DFT results

Q: What does r²SCAN+rVV10 give for the P21/c monoclinic phase of ZrO$_2$ with Ga dopants at 6.25% of cation sites and charge-neutralizing O vacancies at 1.56% of sites (clamped to the polar phase's (111) plane at +2% biaxial strain, in its own lowest orientation, one quasi-random Zr30Ga2O63 cell) (remark: not checked against measurements)?
A: The average high-frequency dielectric constant ε$_∞$ is 4.97.

Q: What does HSE06 give for a silicon dangling bond backed by two Si and one O near the interface of SiO$_2$ on Si$_{0.75}$Ge$_{0.25}$(001) biaxially strained to Si (0.7 Å into the Si0.75Ge0.25 from interface 2, total charge 0, reaction: Si-H + H′2 → Si-H′ + HH′) (remark: one path at one site in one model; this method missed its lab check)?
A: The ΔE$_{IS}$ relative to a lone neutral passivated DB and H$_2$ gas is 0.79 eV and the energy at the top of the reaction barrier, taking the isolated uncharged passivated site plus H$_2$ in vacuum as zero is 2.24 eV.

Task: estimate the r²SCAN+rVV10 result for (CH3)2AlCl adsorbed on Si(100)-(2×1) with each dimer atom bonded to a single H (coverage 0.85 per nm², intact) (remark: not checked against measurements).
Answer: E(adsorbate/surface) − E(surface) − ½E([AlMe2Cl]2) 0.13 eV

Q: What does r²SCAN+rVV10 give for one H2O molecule in amorphous Si$_{52}$N$_{56}$H$_{16}$ (a model of Si-rich SiN:H at 13 at.% H concentration) (at one cell's lowest site, centred 2.32 Å from the nearest atom of the undisturbed glass, closest contact H to N 1.83 Å, at rest) (remark: the glass is a bond-switching model; for the intact gas, which may also react with the glass)?
A: The QTAIM charge of the molecule is -0.04 e, the maximum intramolecular bond length d$_{max}$ is 0.997 Å, the largest single-atom displacement of the glass network is 0.21 Å and the glass deformation energy E$_{def}$ is 0.41 eV.

Q: What does transition-state theory on rev-vdW-DF2//r²SCAN+rVV10 give for MoO2Cl2 adsorbed on a full inhibitor layer of pyridine (bound by pyridine → C5H4N* + ½ H2; 4.7 per nm²) on bare Cu(111) (1.48 nm² cell) (remark: not checked against measurements; the adsorbed precursor is ionized, so this holds only at about one per cell; with estimated vibrations)?
A: The activation energy for molecular desorption from the Arrhenius equation at 400 °C is 0.89 eV, the base-10 logarithm of the rate constant for desorption of the intact molecule in s⁻¹ at 250 °C is 7.8, the base-10 logarithm of the rate constant for desorption of the intact molecule in s⁻¹ at 400 °C is 9.8 and the base-10 logarithm of the rate constant for desorption of the intact molecule in s⁻¹ at 550 °C is 10.9.

Q: What does optB88-vdW//r²SCAN+rVV10 give for the reaction Hf(NMe2)4 → HfC8H24N4(H)* (in which the surface's O-H bond parts, with what it took from the surface in brackets; Hf(NMe2)4 = tetrakis(dimethylamido)hafnium) at a full inhibitor layer of trichloro(propyl)silane (bound by Si(nPr)Cl3 + H* → SiC3H7Cl2* + HCl; 2.5 per nm²), less one molecule per cell, on amorphous HfO$_2$ with 6.7 OH per 100 Å² of surface (1.19 nm² cell) (remark: not checked against measurements; a product has no bond to the surface, and might desorb; one patch of a glass that a learned potential made)?
A: The E(adsorbed products) − E(separated reactants) is -1.40 eV.

Task: estimate the r²SCAN result for tetragonal P42/nmc Hf$_{0.5}$Zr$_{0.5}$O$_2$ co-doped with Ga on 6.25% of cation sites and F on 3.12% of anion sites (stress-free, one quasi-random Hf15Zr15Ga2O62F2 cell) (remark: the same calculation in r2SCAN+rVV10 missed its lab check).
Answer: energy difference from the polar Pca2_1 phase, E − E(Pca2_1) 29.9 meV per formula unit

Q: What does optB88-vdW//rev-vdW-DF2 give for an adlayer of NH on Al/Co-terminated CoAl(110) (0.91 nm² cell) (remark: not checked against measurements; the program warned about an electronic state)?
A: The E$_{form}$ per adsorbate (mean, 11.0 nm⁻², reference states NH$_3$(g), H$_2$(g)) is -0.34 eV.

Task: estimate the LC-ωPBE-D3(BJ)/SMD//B3LYP-D4 result for Si–O bond cleavage in Si(OSiH$_3$)F$_2$-OSiH$_3$ (a cluster model of SiO$_2$) by H$_3$PO$_4$ together with H$_3$O⁺ in aqueous solution (3 further explicit waters, etchant at 1 mol/L, its parts already together, associative path) (remark: this method missed its lab check; the change with temperature is unreliable).
Answer: per-bond log10 TST rate (rate in s⁻¹) for 1 M preassociated etchant at T = 80 °C 2.1 and per-bond log10 TST rate (rate in s⁻¹) for 1 M preassociated etchant at T = 160 °C 2.2

Q: What does DD-r²SCAN give for Cr substituting for Si (CrSi) in 4H-silicon carbide (in its lowest form at each charge) (remark: not checked against measurements)?
A: The V$_{rel}$ (q = 0) is 3.0 Å^3, the slope of the defect formation energy versus biaxial strain in the (001) plane (tensile positive) for charge state 0 is -92 meV/% and the strain derivative of the defect formation energy under uniaxial tension along [100], charge state 0 is -37 meV/%.

Q: What does PBE0-D3(BJ)//ωB97X-D3(BJ) give for the gas-phase ion-pair dissociation e⁻ + TaCl$_3$Br$_2$ → TaCl$_3$Br⁺ + Br⁻ + e⁻ (remark: not checked against measurements)?
A: The thermochemical threshold at 0 K is 6.76 eV.

Q: What does ωB97M-V without VV10//ωB97X-D3(BJ) give for gaseous Mo(PF3) (name: (trifluorophosphine)molybdenum) (remark: not checked against measurements; a ground state's spin is unsure)?
A: The mean static electronic polarizability volume α′ is 13.3 Å^3.

Q: What does optB88-vdW//r²SCAN+rVV10 give for the reaction [C2H3O2]* + Ru(chd)(CO)3 → [C2H3O2]Ru(chd)(CO)2* + CO (Ru(chd)(CO)3 = tricarbonyl(1,3-cyclohexadiene)ruthenium) at a full inhibitor layer of acetic acid (bound by AcOH + NH2* → C2H3O2* + NH3; 4.3 per nm²), less one molecule per cell, on a-Si$_3$N$_4$ slab terminated by NH$_2$ (4.3 nm⁻²) and NH (4.3 nm⁻²) (1.16 nm² cell) (remark: not checked against measurements; from a constrained structure, not a true saddle; its edge-sharing tetrahedra may be unusually reactive; one patch of a glass that a learned potential made; the slab has a lower form)?
A: The transition-state energy relative to the separated reactants is 0.90 eV and the activation energy from the adsorbed state is 1.87 eV.

Q: What does HSE06 give for Hf-site Al in an o-phase Hf$_{0.5}$Zr$_{0.5}$O$_2$ capacitor with W(001) top and bottom electrodes (3.1 Å from the electrode's outer plane at interface 1, in the orthorhombic Hf0.5Zr0.5O2, at a site bonded to 6 O, 7.5×10¹³ per cm²) (remark: one site in one model; another form of the defect shifts it differently; only its sign was checked against measurements)?
A: The change in electron barrier height, ΔΦ$_B$,n (positive = higher EWF) is -0.02 eV.

Task: estimate the r²SCAN ΔSCF on HSE06 geometries result for an In atom (bonded to 5 O at 2.06 to 2.24 Å; 2.6 Å from the defect's centre; 4.1 Å into the amorphous InGaZnO4 from the interface) at an O vacancy (charge +2; 6.5 Å into the amorphous InGaZnO4 from the interface) in a stack of amorphous HfO$_2$ film on amorphous InGaZnO$_4$ (remark: atoms' shifts narrowly missed their lab check; one small model of the interface).
Answer: XPS binding-energy shift of In 3d from the same atom's defect-free value 0.72 eV

Task: estimate the r²SCAN with HSE06 band edges result for Br on C's site in C (Fd-3m) (in the growth that favours it most, with chemical potentials relative to the elements of -1.08 eV for Br and 0.12 eV for C) (remark: not converged with the cell's size; not checked against measurements).
Answer: E$_{form}$ at the VBM (q = +1) 16.95 eV, E$_{form}$ at the VBM (q = 0) 19.99 eV, E$_{form}$ at the VBM (q = -1) 24.11 eV, E$_{form}$ at the VBM (q = -2) 29.45 eV and defect formation energy at mid-gap 19.60 eV